- Y2O2(CN2) (space group P63/mmc), electrons: HSE06 with spin–orbit coupling Seebeck coefficient at 900 K and a carrier concentration of 1e+18 cm⁻³ -626 μV K⁻¹, Seebeck coefficient at 900 K and a carrier concentration of 1e+19 cm⁻³ -428 μV K⁻¹, Seebeck coefficient at 900 K and a carrier concentration of 1e+20 cm⁻³ -239 μV K⁻¹, Seebeck coefficient at 900 K and a carrier concentration of 1e+21 cm⁻³ -105 μV K⁻¹
- BiGaCl4 (space group C2/c, No. 15), holes: HSE06 with spin–orbit coupling Seebeck coefficient at 900 K and a carrier concentration of 1e+18 cm⁻³ 771 μV K⁻¹, Seebeck coefficient at 900 K and a carrier concentration of 1e+19 cm⁻³ 572 μV K⁻¹, Seebeck coefficient at 900 K and a carrier concentration of 1e+20 cm⁻³ 374 μV K⁻¹, Seebeck coefficient at 900 K and a carrier concentration of 1e+21 cm⁻³ 173 μV K⁻¹
- Li2NiO2 (space group Immm), electrons: r2SCAN+U with spin–orbit coupling Seebeck coefficient at 900 K and a carrier concentration of 1e+18 cm⁻³ -798 μV K⁻¹, Seebeck coefficient at 900 K and a carrier concentration of 1e+19 cm⁻³ -599 μV K⁻¹, Seebeck coefficient at 900 K and a carrier concentration of 1e+20 cm⁻³ -402 μV K⁻¹, Seebeck coefficient at 900 K and a carrier concentration of 1e+21 cm⁻³ -213 μV K⁻¹
- CdSbS2Br (space group C2/m, No. 12), holes: HSE06 with spin–orbit coupling Seebeck coefficient at 900 K and a carrier concentration of 1e+18 cm⁻³ 756 μV K⁻¹, Seebeck coefficient at 900 K and a carrier concentration of 1e+19 cm⁻³ 557 μV K⁻¹, Seebeck coefficient at 900 K and a carrier concentration of 1e+20 cm⁻³ 360 μV K⁻¹, Seebeck coefficient at 900 K and a carrier concentration of 1e+21 cm⁻³ 173 μV K⁻¹
- orthorhombic-I ZrO2, holes: r2SCAN with spin–orbit coupling Seebeck coefficient at 900 K and a carrier concentration of 1e+18 cm⁻³ 856 μV K⁻¹, Seebeck coefficient at 900 K and a carrier concentration of 1e+19 cm⁻³ 657 μV K⁻¹, Seebeck coefficient at 900 K and a carrier concentration of 1e+20 cm⁻³ 459 μV K⁻¹, Seebeck coefficient at 900 K and a carrier concentration of 1e+21 cm⁻³ 265 μV K⁻¹
- Ba2InGaS5 (space group Cmc2_1, No. 36), holes: HSE06 with spin–orbit coupling Seebeck coefficient at 900 K and a carrier concentration of 1e+18 cm⁻³ 729 μV K⁻¹, Seebeck coefficient at 900 K and a carrier concentration of 1e+19 cm⁻³ 531 μV K⁻¹, Seebeck coefficient at 900 K and a carrier concentration of 1e+20 cm⁻³ 336 μV K⁻¹, Seebeck coefficient at 900 K and a carrier concentration of 1e+21 cm⁻³ 160 μV K⁻¹
- LiCaN (space group Pnma, No. 62), electrons: r2SCAN with spin–orbit coupling Seebeck coefficient at 900 K and a carrier concentration of 1e+18 cm⁻³ -495 μV K⁻¹, Seebeck coefficient at 900 K and a carrier concentration of 1e+19 cm⁻³ -300 μV K⁻¹, Seebeck coefficient at 900 K and a carrier concentration of 1e+20 cm⁻³ -129 μV K⁻¹
- AgInZrS4 (space group Imma, No. 74), electrons: HSE06 with spin–orbit coupling Seebeck coefficient at 900 K and a carrier concentration of 1e+18 cm⁻³ -552 μV K⁻¹, Seebeck coefficient at 900 K and a carrier concentration of 1e+19 cm⁻³ -357 μV K⁻¹, Seebeck coefficient at 900 K and a carrier concentration of 1e+20 cm⁻³ -186 μV K⁻¹, Seebeck coefficient at 900 K and a carrier concentration of 1e+21 cm⁻³ -104 μV K⁻¹